Simulation summary

Crystal, Symmetry, System, Functional, Electron effective mass [electron masses]
W₂MoS₄Te₂, No. 8, -, SG4, 0.62
Ga₂SeS, No. 10, "isolated sheet, 1 layer", HSE06+D3(BJ), 0.21